Calculated properties

KClF in I4/mmm by HSE03 → calculated bandgap energy 4.25 eV
ordered GeSe0.25Te0.75 in P4/mmm, no. 123 by rSCAN (remark: doubtful: the gap is so narrow that the bands may be crossed or inverted) → calculated bandgap energy 0.13 eV
Mg4RhCu in I422, no. 97, applied [110]–[001] shear of +6.75% by revTPSS → calculated bandgap energy 0.00 eV
MgScAg2 in Fm-3m, no. 225, same cell size and shape as MgScCu2 by HSE06 → calculated bandgap energy 0.00 eV
Ti2NbBi in P4/mmm, no. 123 by LAK → calculated bandgap energy 0.00 eV
CsNaHgO2 in I4mm, no. 107 by r2SCAN → calculated bandgap energy 2.01 eV
As3PS6 in Pm, no. 6 by HSE06+D3(BJ) → calculated bandgap energy 1.20 eV
ZrAuZn4 in P6/mmm, no. 191, +1.6% biaxial (11-20) strain at constant perpendicular cell length by HSE06 → calculated bandgap energy 0.00 eV
LiSb3O4Br2 in Amm2, no. 38 by r2SCAN → calculated bandgap energy 2.03 eV
ordered In0.5Ga0.5S in C2/c, no. 15 by evGW0@PBEsol → calculated bandgap energy 1.01 eV
Sr2BiSb2 in Immm by HSE06 → calculated bandgap energy 0.00 eV
YLaSi2 in Amm2, no. 38, same cell size and shape as CaLaSi2 by SCAN → calculated bandgap energy 0.00 eV